DFT results

RPBE ΔSCF on r2SCAN+rVV10 geometries run on pristine Al(111), C atom (in CH3; bonded to 3 H, and to Al of the surface) of the adsorbed product of the step AlMe2(OiPr) → AlMe(OiPr)* + Me*, coverage 0.91 per nm² (remark: not checked against measurements; the product may have lower forms) finished: C 1s core-level shift vs. C bonded to 3 H and Al in gaseous AlMe2(OiPr) (adsorbate-free surface work function added) = -2.38 eV
r2SCAN ΔSCF on r2SCAN+rVV10 geometries run on clean (010)-oriented NiSi surface (Pnma convention, b shorter than a and c), C atom (bonded to O and Co, and to Ni of the surface; one of 2 alike) of intact adsorbed dicobalt hexacarbonyl tert-butylacetylene, coverage 0.44 per nm² (remark: not checked against measurements; the thin slab distorts; the surface is metastable, as it has a lower form; partly dissociated, with a bond stretched by over 18%; a bond of the surface opens) finished: core-level C 1s binding-energy shift (relative to C bonded to O and Co in gaseous CCTBA, a mean over 6 such atoms, after adding the adsorbate-free surface's work function) = -2.86 eV, initial-state part of the C 1s shift (relative to C bonded to O and Co in gaseous CCTBA, a mean over 6 such atoms, after adding the adsorbate-free surface's work function) = -0.13 eV, final-state (screening) part of the C 1s shift (relative to C bonded to O and Co in gaseous CCTBA, a mean over 6 such atoms, after adding the adsorbate-free surface's work function) = -2.73 eV
HSE06 ΔSCF on r2SCAN+rVV10 geometries run on bare anatase-phase TiO2 (101) substrate, C atom (bonded to O and 2 C, and to O of the surface) of intact adsorbed hexafluoroacetylacetone (enol), coverage 0.86 per nm² (remark: not checked against measurements; at best metastable, as a reacted form is lower) finished: C 1s binding energy shift relative to C bonded to O and 2 C in gas-phase Hhfac (heavy-atom neighbors at 1.31, 1.36 and 1.52 Å) = -0.30 eV
PBEsol ΔSCF on r2SCAN geometries run on 4H-silicon carbide (space group #186), complex formed by substitutional Al on the Si site and a F interstitial, 4H polytype, charge 0, on the Si site with 4 C at 1.88 to 1.89 Å, atom: C with 1 F at 1.46 Å and 3 Si at 1.86 to 1.88 Å, 1.5 Å from the defect (remark: such values missed their lab check) finished: ΔEB(C 1s) relative to the same site in the perfect lattice = 1.97 eV, C 1s core-level shift with respect to the site-averaged pristine bulk value = 2.00 eV
PBEsol ΔSCF on r2SCAN+rVV10 geometries run on Pt(111)-(2×2)-O (θ = 1/4, fcc sites), C atom (in C9H9O3Ru; bonded to 3 H and C) of the adsorbed product of the step Ru(dmbd)(CO)3 → C9H9O3Ru* + H* (Ru(dmbd)(CO)3 dissociates at a C-H bond of one of the diene's methyls; dmbd = 2,3-dimethylbutadiene), coverage 0.94 per nm² (remark: not checked against measurements; the program warned about the relaxation's electronic state; the product may have lower forms) finished: core-level C 1s binding-energy shift (relative to C bonded to 3 H and C in gaseous Ru(dmbd)(CO)3, after adding the adsorbate-free surface's work function) = -0.86 eV
PBEsol ΔSCF on r2SCAN+rVV10 geometries run on pristine Cu(111), C atom (bonded to 3 H and O; one of 4 alike) of intact adsorbed Si(OMe)4, coverage 1.14 per nm² (remark: not checked against measurements; the hole is probably overscreened in this small cell) finished: core-level C 1s binding-energy shift (relative to C bonded to 3 H and O in gaseous Si(OMe)4, after adding the adsorbate-free surface's work function) = -0.48 eV
PBEsol ΔSCF on r2SCAN+rVV10 geometries run on SiO2(101) (α-cristobalite, 4.9 NH2 nm⁻²), C atom (in CHO; bonded to H and O, and to N of the surface) of reacted CO (turned into CH2NO (with NH2 from the slab, on Si)), coverage 0.61 per nm² (remark: not checked against measurements; one of several forms of this termination; the surface is metastable, as it has a lower form; other products may be lower; less sure, as electrons probably drifted into a level that the hole pulls down) finished: C 1s XPS chemical shift referenced to the C atom bonded to O in the free CO molecule = -4.15 eV
RPBE ΔSCF on r2SCAN+rVV10 geometries run on pristine Ru(0001), C atom (bonded to H, 2 C and Hf; one of 5 alike) of intact adsorbed HfCp2Cl2, coverage 0.99 per nm² (remark: not checked against measurements; partly dissociated, with a bond stretched by over 18%) finished: core-level C 1s binding-energy shift (relative to C bonded to H, 2 C and Hf in gaseous HfCp2Cl2, after adding the adsorbate-free surface's work function) = -1.14 eV
r2SCAN ΔSCF on r2SCAN+rVV10 geometries run on F-terminated m-HfO2(-111) (18.3 F nm⁻²), C atom (bonded to O and Co; C-O 1.18 Å, C-Co 1.67 Å) of intact adsorbed CoCp(CO)2, coverage 0.76 per nm² (remark: not checked against measurements; the surface is metastable, as it has a lower form; a bond of the surface opens; less sure, as electrons probably drifted into a level that the hole pulls down) finished: core-level C 1s binding-energy shift (relative to C bonded to O and Co in gaseous CoCp(CO)2) = 0.30 eV, final-state (screening) part of the C 1s shift (relative to C bonded to O and Co in gaseous CoCp(CO)2) = -1.35 eV
HSE06 ΔSCF on r2SCAN+rVV10 geometries run on pristine (010) facet of β-phase Ga2O3, C atom (bonded to 2 H, O and C) of intact adsorbed EtOH, coverage 0.73 per nm² (remark: not checked against measurements; the surface is metastable, as it has a lower form) finished: ΔEB C 1s (ref. C bonded to 2 H, O and C in gaseous EtOH) = 0.32 eV
PBEsol ΔSCF on r2SCAN+rVV10 geometries run on pristine GaN(10-10), C atom (bonded to 3 H and C; one of 3 alike) of intact adsorbed AlEt3, coverage 1.01 per nm² (remark: not checked against measurements; at best metastable, as a reacted form is lower) finished: C 1s binding energy shift relative to C bonded to 3 H and C in gas-phase AlEt3 = -0.48 eV
r2SCAN ΔSCF on r2SCAN+rVV10 geometries run on pristine Co(0001), C atom (in C5MoO5; bonded to O and Mo, and to 3 Co of the surface) of the adsorbed product of the step Mo(CO)6 → Mo(CO)5* + CO*, coverage 1.19 per nm² (remark: not checked against measurements; the product may have lower forms) finished: C 1s core-level shift (work function of the adsorbate-free surface added) with respect to C bound to O and Mo in gaseous molybdenum hexacarbonyl = -3.18 eV, initial-state part of the C 1s shift (relative to C bonded to O and Mo in gaseous hexacarbonylmolybdenum, after adding the adsorbate-free surface's work function) = 0.04 eV, final-state (screening) part of the C 1s shift (relative to C bonded to O and Mo in gaseous hexacarbonylmolybdenum, after adding the adsorbate-free surface's work function) = -3.22 eV